* ScSi contact to Si(100), with La segregated at the interface: r²SCAN interfacial energy σ 0.66 J m-2
* LaGa2 on Ge(111): r²SCAN interfacial energy σ 0.05 J m-2
* ZrRh3 contact to AlN(0001): r2SCAN with HSE06 band edges (remark: this method failed its lab check) Schottky barrier Φ_n 3.17 eV, Schottky barrier Φ_p 2.44 eV
* Zr(0001) on B2O3(01−11) (trigonal boria structure): r2SCAN+rVV10 interface distance d_int 1.75 Å
* orthorhombic TiSi(110)/chalcopyrite AgGaTe2(110): r2SCAN+rVV10 with HSE06 band edges (remark: this method failed a lab check: a barrier's change between two metals on one substrate) Schottky barrier Φ_n 0.48 eV, Schottky barrier Φ_p 0.58 eV
* HfGe2 contact to 3C-SiC(110): r²SCAN interfacial energy σ 1.86 J m-2
* a-Al2O3 covered by crystalline Nb3ZrN4, with 7 interfacial O atoms per nm²: r2SCAN with HSE06 band edges (remark: a learned potential made the glass; doubtful) Schottky barrier Φ_p 2.954 eV
* monoclinic SrGa4O7(110) covered by face-centered cubic Ag(110): r2SCAN+rVV10 minimum atom–atom distance between film and substrate 2.21 Å, interface dipole (ID) 0.10 eV
* a-HfO2 covered by Y: r²SCAN (remark: a learned potential made the glass) workfunction of the detached gate metal 3.078 eV
* Fm-3m SrF2(111) on I4/mmm WSi2(110): r2SCAN+rVV10 (remark: this method missed its lab check) bulk-crystal DC dielectric constant of the film material in the thickness direction 6.49, high-frequency relative permittivity ε_∞ of the film's bulk crystal along the interface normal 2.18
* Zn0.6875Cd0.3125S0.75Se0.25/GaSb0.1875As0.8125 grown on GaAs(110): HSE06 + SOC (remark: this method failed a lab check: barrier for electrons) CBM of GaSb0.1875As0.8125 relative to Zn0.6875Cd0.3125S0.75Se0.25 0.248 eV
* orthorhombic antiperovskite Sr3SiO(100)/SiO2(100) [I-42d] interface: r2SCAN+rVV10 with HSE06 band edges VBM of Sr3SiO relative to SiO2 6.64 eV, CBM of Sr3SiO relative to SiO2 -0.50 eV
* antimonene/BiOBr heterobilayer: r2SCAN+rVV10 (remark: unreliable, as it has next to no gap) interlayer adhesion energy 10.68 meV/Å², vertical distance between the layers 3.69 Å, interfacial dipole shift 0.029 eV
* rhombohedral Bi2Te3(0001) covered by orthorhombic Ag3PS4(010): r2SCAN+rVV10 interfacial work of separation 0.28 J m-2, minimum atom–atom distance between film and substrate 3.14 Å, interface dipole (ID) 0.34 eV
* YAs contact to Ge(100): r2SCAN with HSE06 band edges (remark: this method failed its lab check) Schottky barrier Φ_n 0.31 eV, Schottky barrier Φ_p 0.34 eV
* IrNi on amorphous ZrO2: r2SCAN with HSE06 band edges (remark: a learned potential made the glass; doubtful) Schottky barrier Φ_p 3.254 eV